DFT results

With r²SCAN, we obtain for trigonal F6 K1 Rb1 Ru1 (P312, trigonal) a number of electrons in occupied 2p states per F atom of 5.6 and a normalized first moment of the occupied F 2p projected density of states about the VBM of -4.71 eV.
With r2SCAN+rVV10 shifted to the HSE06 gap, we obtain for monoclinic Ag1 Bi1 Ca2 Se4 (P2/m, monoclinic) a calculated blueshift of the absorption onset from the bandgap of 0.34 eV, an optical absorption edge at 10 μm⁻¹ (direct transitions only) of 2.92 eV, a direct-transition absorption coefficient α(589 nm) of 1.4 per μm and an ideal PCE at 0.5 μm absorber thickness (direct transitions only) of 21.7 %.
Calculations on Na4Ce3NpS8 (R-3m) with r²SCAN yield a spin splitting between the valence band edges of 2.15 eV and an E_CBM(opposite spin) − E_CBM of 0.31 eV.
Calculations on orthorhombic Fe6 Ta1 Ti5 (Cmmm, orthorhombic) with r²SCAN yield a bare plasma frequency ωpl of 3.92 eV, an RMS Fermi velocity of 3.85 ×10⁵ m/s, an electrical resistivity times electron MFP of 13.5 ×10⁻¹⁶ Ω m², a minimum plasma frequency of 3.84 eV, a largest principal plasma frequency of 4.00 eV and a ρλ along the most favorable axis of 13.1 ×10⁻¹⁶ Ω m².
Calculations on monoclinic Mn1 O5 S1 (C2/c, monoclinic) with r2SCAN+U yield a first-neighbor distance r(S–O) of 1.48 angstrom and a first-neighbor distance r(Mn–O) of 1.78 angstrom.
Calculations on tetragonal As1 Fe1 La1 O1 (P4/nmm, tetragonal) with r²SCAN yield a ⟨V_Bader⟩(La) of 19.6 Å3, a ⟨V_Bader⟩(Fe) of 13.5 Å3, a ⟨V_Bader⟩(As) of 26.8 Å3 and a ⟨V_Bader⟩(O) of 13.3 Å3.
Calculations on rhombohedral F6 Li2 Mg1 Mn1 (R3, rhombohedral) with r2SCAN+U yield a local magnetic moment on Mn of 4.23 μB.
With r²SCAN, we obtain for orthorhombic Cr2 Nb4 Si5 (Ibam, orthorhombic) a cell volume per atom of 14 Å³/atom.
With r²SCAN, we obtain for Sn (P6/mmm) an absorptive part of the interband relative permittivity at 3 eV of 5.6 and an absorptive part of the interband relative permittivity at 5 eV of 5.1.
Calculations on orthorhombic Mg1 Sb1 Tl1 (Pnma, orthorhombic) with r2SCAN with spin–orbit coupling yield a spin-orbit-induced spin splitting in the valence band of 0.00 meV, a spin-splitting parameter α of the valence band of 0.00 eV Å, a SOC-induced conduction-band spin splitting of 0.00 meV and a spin-splitting coefficient αCB of 0.00 eV Å.
Calculations on La2Mg3Ni2In (Cm) with r²SCAN yield a number of electrons in occupied 5d states per La atom of 2.7, an occupied La 5d band centre relative to EF of -1.92 eV, a number of electrons in occupied 4f states per La atom of 0.2, an occupied La 4f band centre relative to EF of -1.33 eV, a number of electrons in occupied 3d states per Ni atom of 9.0 and an occupied Ni 3d band centre relative to EF of -1.76 eV.
With r2SCAN+rVV10, we obtain for Sr6IrSb2 (P-62m) a ⟨V_Bader⟩(Sr) of 23.1 Å3, a ⟨V_Bader⟩(Ir) of 57.0 Å3 and a ⟨V_Bader⟩(Sb) of 56.1 Å3.